Calculated properties

Formula & System & Method & Remark & Fermi level, counted upwards from the conduction band minimum, at which the ion takes two electrons and parts into a neutral O vacancy and a distant ion (charge +1) [eV] \\
\hline
F_O in a-InGaZnO₄ & O site originally coordinated by Ga (1.89 Å), two Zn (2.07 and 2.15 Å) and In (2.13 Å) & HSE & a learned potential made the glass; not checked against measurements; one site in one model & 0.68 \\